Computed values

Compound & Symmetry & Case & Functional & Remark & Result & measured \\
\hline
MnNi2Si & No. 131 & - & DFT (LDA) & not the ground state & net magnetization 0.90 μB/atom & - \\
MoCo3Ge4 & No. 146 & - & MACE-MPA-0 (machine-learned potential) & without LO-TO splitting & maximum zone-center phonon frequency (no LO-TO splitting) 269 cm-1 & - \\
NbWMo2S8 & P3m1 & - & PBE+D3(BJ) & - & E_f -1.02 eV/atom & - \\
ScGa3O6 & P-3m1 & - & DFT-PBE & - & theoretical minimum direct band gap 2.151 eV & - \\
InSc2AlN4 & P-4m2 & - & DFT-r2SCAN & doubtful & directional harmonic mean hole mass ⟨1/m_h*⟩⁻¹ 1.088 m_0 & - \\
ScTaO4 & No. 14 & - & SevenNet-0 (machine-learned potential) & without LO-TO splitting & maximum zone-center phonon frequency (no LO-TO splitting) 825 cm-1 & - \\
Ge2ZrTiO6 & No. 99 & - & MACE-MPA-0 (machine-learned potential) & without LO-TO splitting & maximum zone-center phonon frequency (no LO-TO splitting) 847 cm-1 & - \\
zinc-blende CdSe & No. 216 & ε_[110] = -1%, uniaxial & PBE0 & - & theoretical band-gap energy 2.01 eV & unstrained CdSe (zincblende, F-43m): band gap = 1.7 eV (300 K) \\
Ru2Cu3 & No. 166 & under biaxial strain of -1% in the (0001) plane & DFT-PBEsol & - & electronic density of states near the Fermi level (within about 0.2 eV) 0.765 states/eV per atom; strain energy 3.826 meV per atom; average in-plane normal stress (+ tensile, − compressive) -4.921 GPa & - \\
InGa2N3 & No. 20 & - & MACE-MPA-0 (machine-learned potential) & - & V/N 13.0 Å^3/atom & - \\
pyrite-type RuS2 & Pa-3 & started as pyrite & r2SCAN+D3(BJ) & - & theoretical minimum direct band gap 1.153 eV & smallest direct gap = 1.85 eV \\
AgTlSe2 & No. 119 & - & DFT-r2SCAN & - & electronic density of states near the Fermi level (within about 0.2 eV) 0.621 states/eV per atom; average Fermi velocity 5.117 10⁵ m/s & - \\
Sc8YInN10 & No. 2 & - & DFT-HSE06 & - & theoretical minimum direct band gap 1.949 eV & - \\
WVO4 & No. 51 & FM spin arrangement & DFT-PBE & - & a-axis length 5.810 Å; unit-cell edge length b 3.942 Å; lattice parameter c 9.155 Å; D_calc 4.732 g/cm³; average nearest-neighbor distance 1.871 Å & - \\
W2Mo2Se7Te & No. 6 & under biaxial strain of +1% in the (001) plane & DFT (LDA) & - & theoretical minimum direct band gap 1.008 eV & - \\
InAlS3 & No. 194 & ε_[11-20] = +0.5%, uniaxial & DFT-PBEsol & without LO-TO splitting & maximum zone-center phonon frequency (no LO-TO splitting) 448 cm-1 & - \\
Zn3N2O8 & No. 14 & - & PBE+D3(BJ) & - & theoretical minimum direct band gap 3.591 eV & - \\
Ta4MoC5 & No. 166 & - & DFT-PBEsol & - & electronic density of states near the Fermi level (within about 0.2 eV) 0.357 states/eV per atom & - \\
α-quartz SiO2 & P3221 & -1.5% biaxial strain in the (0001) plane & DFT-PBE & - & lattice strain perpendicular to the (0001) planes 0.267 % & - \\
Ce2CoZrO6 & No. 225 & - & MACE-MPA-0 (machine-learned potential) & - & lowest zone-centre optic mode frequency (negative when imaginary) -255.6 cm-1 & - \\
Ta2O5 & No. 65 & ε_[100] = -3%, uniaxial & PW91 & doubtful & directional harmonic mean hole mass ⟨1/m_h*⟩⁻¹ 2.281 m_0 & - \\
Mg2Zn2S3Se & P1 & P1 order with 50% unlike pairs & PET-OMat-S (machine-learned potential) & - & E_f -1.06 eV/atom & - \\
BiSbS3 & No. 5 & (001)-plane biaxial strain: +3%, cell clamped out of plane & CHGNet 0.3.0 (machine-learned potential) & - & strain energy 3.546 meV per atom; average in-plane normal stress (+ tensile, − compressive) 0.546 GPa & - \\
Si3Sn & No. 115 & under biaxial strain of -0.8% in the (001) plane & MACE-MPA-0 (machine-learned potential) & without LO-TO splitting & maximum zone-center phonon frequency (no LO-TO splitting) 402 cm-1 & - \\